First-principles data

## Cl_O in a-InGaZnO4, O site, original bond lengths 1.86 Å (Ga), 1.97 Å (Zn), 2.21 Å (In)
HSE06 (relaxed in HSE06) results
remark: a learned potential made the glass; not checked against measurements; one site in one model; one of its charges may have a lower form; includes a lasting rearrangement of the glass
transition level ε(+1/−1) measured down from the CBM: -0.76 eV